Calculations on B trapped at a vacancy of Ta in Ta2AlC (P63/mmc) (B next to 2 Al and 4 Ta, one Al atom moved from its own site to a site of Ta, including the vacancy's formation, B taken from α-rhombohedral B, removed Ta referred to the pure element) with r²SCAN (remark: not checked against measurements; a site further from the vacancy may bind it more) yield an E_sol (no ZPE) of 4.21 eV.
Calculations on Ir on N's site in TaN (P-6m2) with PBEsol on r²SCAN geometries (remark: not checked against measurements) yield a solution energy of Ir relative to bulk Ir and N2 of 10.52 eV.
With r²SCAN, we obtain for Y_i in amorphous Si2N2O (q = +1 e, Fermi level in mid-gap, arithmetic mean over the global-minimum sites of the cells) (remark: not checked against measurements; a learned potential made the glass; the guest binds to a flaw of the glass in some cells; the glass settled further in some cells) an incorporation energy with respect to bulk Y of -2.67 eV and a solution energy relative to a free Y atom of -6.78 eV.
With r²SCAN+rVV10 on rescaled r²SCAN geometries, we obtain for interstitial Cl in Ni2Al3 (P-3m1) (most stable site, Cl taken from Cl2 gas) (remark: not checked against measurements; the lowest interstitial has a host atom off its site, which may take a high barrier to reach; in the undisturbed crystal it would dissolve less, bind to vacancies much more strongly and perhaps move faster) an E_sol (no ZPE) of 1.80 eV and a heat of solution with the ZPE correction calculated in r2SCAN of 1.83 eV.
Calculations on Mo_i in amorphous Zr2Al2O7 (q = +3 e, Fermi level in mid-gap, arithmetic mean over the global-minimum sites of the cells) with PBEsol on r²SCAN geometries (remark: not checked against measurements; a learned potential made the glass) yield an incorporation energy with respect to bulk Mo of 0.92 eV.
With PBEsol on r²SCAN geometries, we obtain for Na_i in amorphous Ni50Zr50 (geometry-optimized from the largest cavities, site average) (remark: not checked against measurements; a learned potential made the glass) an incorporation energy with respect to bulk Na of 2.22 eV.
Calculations on interstitial Co in ZrC (zirconium(IV) carbide) (Fm-3m) with optB86b-vdW on r²SCAN geometries (remark: not checked against measurements) yield a heat of solution of Co from bulk cobalt of 5.14 eV.
Calculations on one NH3 molecule in amorphous GeO2 (at one cell's lowest site, centred 2.54 Å from the nearest atom of the undisturbed glass, closest contact H to O 1.79 Å) with PBE0-D3(BJ) on r²SCAN+rVV10 geometries (remark: not checked against measurements; a learned potential made the glass) yield a binding energy of the dissolved species in the host (free gas as zero, negative if bound) of -1.36 eV.
With PBEsol on r²SCAN geometries, we obtain for interstitial Li in TiSi2 (titanium disilicide) (Cmcm) (remark: not checked against measurements) a heat of solution of Li from bulk lithium of 2.06 eV.
With r²SCAN, we obtain for Si-site Ge in IrSi (iridium monosilicide) (Pnma) (chemical-potential range limited by precipitation of the pure elements or by vacancies forming spontaneously, without other compounds as competing phases) (remark: not checked against measurements) a dissolution energy of Ge from bulk Ge (Ir-rich) of -0.66 eV and a dissolution energy of Ge from bulk Ge (Si-rich) of 0.80 eV.
Calculations on Mo-site Mn in MoC (molybdenum monocarbide) (P-6m2) with optB86b-vdW on r²SCAN geometries (remark: not checked against measurements) yield a heat of solution of manganese (references: bulk Mn and bulk Mo) of 0.94 eV.
With r²SCAN, we obtain for F trapped at a vacancy of Mo in Mo2C (molybdenum hemicarbide) (Pbcn) (F neighboring 3 Mo and 1 C, vacancy creation included, reference states: F2(g) for added F, elemental molybdenum for removed Mo) (remark: not checked against measurements) an E_sol (no ZPE) of 0.49 eV and a ZPE-corrected solution energy of 0.52 eV.
With RPBE on r²SCAN geometries, we obtain for interstitial Pd in Mo2N (I41/amd) (remark: not checked against measurements; the host's order may not be its lowest; the perfect host can distort, which makes this less sure; a lower, disordered structure isn't counted) a heat of solution of Pd from bulk palladium of 3.93 eV.
With PBEsol on r²SCAN geometries, we obtain for C-site In in HfC (hafnium(IV) carbide) (Fm-3m) (chemical-potential range limited by precipitation of the pure elements or by vacancies forming spontaneously, without other compounds as competing phases) (remark: not checked against measurements) a dissolution energy of In from bulk In (Hf-rich) of 5.15 eV and a dissolution energy of In from bulk In (C-rich) of 6.36 eV.
With PBEsol on r²SCAN geometries, we obtain for Al-site Cu in OsAl (Pm-3m) (remark: not checked against measurements) a heat of solution of copper (references: bulk Cu and bulk Al) of 2.00 eV.
With PBEsol on r²SCAN geometries, we obtain for interstitial Ta in TiC (Fm-3m) (remark: not checked against measurements; it pushes an atom of Ti off its site) a heat of solution of Ta from bulk tantalum of 7.72 eV.